DFT results

compound, case, theory, remark, result
"antipolar ZrO2, orthorhombic, SG 61 (Pbca)", "epitaxially strained to the (101) plane of the polar phase at -3% biaxial strain, in its own lowest-energy orientation", r2SCAN meta-GGA, not checked against measurements, energy relative to the polar Pca21 film -24.6 meV per formula unit
I at one Si site 4.5 Å deep in the Si-terminated hexagonal MoSi2(10-11) slab, -, RPBE on rescaled rev-vdW-DF2 geometries, the same calculation in rev-vdW-DF2 missed its lab check on pure metals, "substitution energy (I taken from gaseous HI minus ½ H2, Si returned to solid Si) 5.01 eV"
"CH3OH(ads) → CH3(ads) + OH(ads) on Cl-covered Mo(110), initial Cl coverage 8.9 atoms nm⁻²", periodic surface cell of 1.12 square nanometres, r2SCAN+rVV10//rev-vdW-DF2, "the same calculation in rev-vdW-DF2 missed its lab check on clean surfaces' barriers; the layer rearranges into a higher form than its reference, and a lower one may exist; it binds differently on the clean surface", "energy of the transition state less that on the clean surface, both relative to the gas 1.07 eV"
"Si(100)-(2×1), with one F on each dimer atom", "N atom (bonded to 2 C and Sn; one of 3 alike) of intact adsorbed Sn(NMe2)4, coverage 0.85 per nm²", r2SCAN on r2SCAN+rVV10 geometries, "at best metastable, as a reacted form is lower", "Bader charge of N (ground state) -1.29 e; Bader charge of N (with the core hole, counting its charge) -1.18 e; adsorbate's gain of Bader electrons with the core hole (which overstates the charge transfer) 0.12; range of the initial-state N 1s shifts over the like atoms (highest less lowest) 0.12 eV"